[HSE06 on r2SCAN geometries] InGaZnO₄ quenched into the amorphous state at 3 K ps⁻¹, O atom (neighbours In at 2.18 Å (which has 5 O), In at 2.23 Å (4 O), In at 2.23 Å (5 O), In at 2.25 Å (6 O); 2.77 Å from the defect) at an O vacancy holding one H (charge 0; as H on metal; the missing O was bonded to 2 In and 1 Zn; nearest metals In at 1.9 Å, In at 2.1 Å, Zn at 2.1 Å, Ga at 3.3 Å and Zn at 3.4 Å) (remark: not checked against measurements; a learned potential made the glass; it may ionize in a larger cell; this form is never the stable one in HSE06): isotropic hyperfine interaction constant of the ¹⁷O nucleus = -157 MHz, smallest-magnitude principal value of the ¹⁷O hyperfine tensor = -142 MHz, ¹⁷O hyperfine tensor eigenvalue of second-largest magnitude = -144 MHz, ¹⁷O hyperfine coupling Azz (largest-magnitude principal value) = -187 MHz